BCrV (Ima2, No. 46) was studied in HSE06, where its computed band gap equals 0.00 eV.